Calculated properties

With r2SCAN meta-GGA, we obtain for Ba1 Pt2 Si4 [I4/mmm] a closest Pt–Si contact distance of 2.36 Å and a closest Ba–Si contact distance of 3.57 Å.